Simulation summary

| Crystal | Symmetry | Case | Method | Distance from Li to its nearest atom (at the core, charge +1) [Å] | Löwdin charge of Li (at the core, charge +1) [e] | Distance of its best site from the core's centre (charge +1) [Å] | Excess Voronoi volume of its best site in the clean core (charge +1) [%] |
|---|---|---|---|---|---|---|---|
| InP (indium monophosphide) | F-43m | interstitial Li at the core of the 90° Shockley partial dislocation with In core atoms, Burgers vector 1/6⟨112⟩, line along ⟨110⟩, glide plane (111), core structure: glide set, with the double-period reconstruction, one defect per 16.7 Å of line | r2SCAN meta-GGA | 2.49 | 0.75 | 2.7 | -0.1 |